First-principles data

Formula	Symmetry	System	Theory	Remark	Result
Au5AgSb	P4/mmm	neutral Au vacancy (10-fold site), 28-atom cell	HSE06	-	density of states N(E) averaged over approximately EF ± 0.4 eV 0.307 states/eV per atom
trigonal selenium	No. 152	beryllium substitutional, 11.1% Be substitution	TASK	-	calculated highest occupied to lowest unoccupied eigenvalue gap 0.000 eV
Ba2PtPd	P21/m	(100) surface, 5.7 Å film	WC	doubtful: it includes the strain energy of another functional's geometry	surface formation energy 0.62 J m⁻²
tetragonal Ba1 Pt2 Sc2	No. 139	magnesium incorporated on the scandium sublattice, 1/10 substitution	r2SCAN	-	cell length a 4.509 angstrom; c 11.95 angstrom; average distance from the impurity site to the 4 nearest atoms 2.801 angstrom; relative change in mean atomic volume -0.457 %
Ti2Sn	P63/mmc	Al substituting for Sn, 1 in 12	rMS-RPBEl	doubtful: it includes the strain energy of another functional's geometry	ΔE_sub 0.23 eV
Au1 Ge1 La1	-	slab model of the (11-20) surface, about 9 Å thick, orientation given in the ordered crystal's axes, with cadmium in place of the outermost gold	PBEsol	-	electron work function 4.02 eV
tetragonal Ge2 Ti2 W1	No. 127	neutral titanium vacancy, 30-atom host supercell	r2SCAN	-	average outward movement of the atoms coordinating the defect site -0.169 angstrom; maximum host-atom displacement Δr_max 0.291 angstrom
monoclinic Ag2 In1 S1 Se2	No. 9	-	r2SCAN	-	V/N 26.1 Å3/atom
rhombohedral Ge2 O6 Ti1 Zr1	No. 160	-	HSE06	-	cell length a 5.634 angstrom; c 14.41 angstrom
Hf2SnSSe5	P3m1	Al substituting for Sn, 1 in 4	rVV10	doubtful: the moment doesn't fit the electron count, so bands are partly filled on this k-mesh	total spin moment per cell 0.773 μ_B; max. atomic spin moment ms 0.094 μ_B
monoclinic Ge5 N8 Si1	No. 6	neutral germanium vacancy (site 3 of 5), 28-atom host supercell	PBEsol+D3	-	total spin moment per cell 3.999 μ_B; max. atomic spin moment ms 0.813 μ_B
tetragonal Ge2 La2 Mg1	No. 127	neutral lanthanum self-interstitial, 30-atom host supercell, chemical potentials taken from the elemental phases	PBEsol	-	E_form 2.30 eV
Hf2Ti2Se7Te	-	sheet	PBEsol	-	electron work function 5.18 eV
tetragonal Fr2 H2 Pt1	No. 139	-	HSE06	-	calculated largest spacing between adjacent energy levels near the Fermi level 2.006 eV; calculated highest occupied to lowest unoccupied eigenvalue gap 2.006 eV
monoclinic Cd4 Mg2 S2 Se3 Te1	No. 5	-	r2SCAN	-	average distance from Se to its 6 nearest neighbors 2.819 angstrom; average distance from Te to its 6 nearest neighbors 2.934 angstrom
monoclinic Al1 Ba2 Li1 S4	No. 11	phosphorus incorporated on the sulfur sublattice (site 1 of 3), 1/16 substitution	r²SCAN+D3(BJ)-ATM	-	total spin moment per cell 1 μ_B; max. atomic spin moment ms 0.437 μ_B
cubic Au1 Ni4 S8	No. 216	-	HSEsol	-	density of states N(E) averaged over approximately EF ± 0.4 eV 0.390 states/eV per atom
monoclinic As2 B1 K3	No. 15	tellurium incorporated on the arsenic sublattice, 1/8 substitution	HSE06	-	ΔE_sub 0.52 eV
rhombohedral F1 Na3 Te1	No. 166	selenium incorporated on the tellurium sublattice, 1/7 substitution	PBEsol	-	ΔE_sub -0.26 eV
rhombohedral Au1 H2 Li1 (11-20) surface	No. 166	4.7 Å slab	mTASK	-	calculated Eg (direct) 3.544 eV
Hf3Ta4C7	C2/m	-	r2SCAN	-	cell length a 5.559 angstrom; lattice parameter b 3.210 angstrom; c 18.39 angstrom
palladium(II) chloride	-	neutral palladium on the chlorine site in a sheet, 36-atom host supercell	r²SCAN+rVV10	doubtful	conduction band minimum below the vacuum level 5.89 eV
MgCd2Hg2S5	Imm2	neutral Hg vacancy (site 2 of 2), 30-atom cell, from the pure elements	r²SCAN+D4	doubtful: it includes the strain energy of another functional's geometry	E_form 3.24 eV
tetragonal Au4 Nb1 (001) surface	No. 139	10.2 Å slab	HSEsol	-	density of states N(E) averaged over approximately EF ± 0.2 eV 0.330 states/eV per atom
tetragonal Co1 Si1 Sr1	No. 129	-	PBEsol	-	lowest zone-centre optic mode frequency (negative when imaginary) 95.35 cm⁻¹
ikunolite (Bi₄S₃)	-	tellurium incorporated on the sulfur sublattice (6-fold site), 1/12 substitution	rVV10	-	ΔE_sub 0.95 eV
orthorhombic K2 Pt1 Sb2	No. 63	-	HISS	-	me* 0.20 m₀
orthorhombic As4 In5 Sb1	No. 44	-	HISS+SOC	-	calculated Eg (direct) 0.266 eV
PtPd6Ag	Fm-3m	Fe substituting for Pd, 1 in 24	vdW-DF-C09	doubtful: it includes the strain energy of another functional's geometry	ΔE_sub -0.33 eV
tetragonal Ir1 V8 (100) surface	No. 139	17.8 Å slab	r2SCAN	-	calculated band gap Eg 0.00 eV
tetragonal Ag1 Ba1 F1 Se1 (100) surface	No. 129	6.5 Å slab	HSE06	-	calculated Eg (direct) 1.812 eV
monoclinic Pt1 Se1 Te1 (010) surface	No. 11	9.8 Å slab	PBEsol	-	density of states N(E) averaged over approximately EF ± 0.2 eV 0.397 states/eV per atom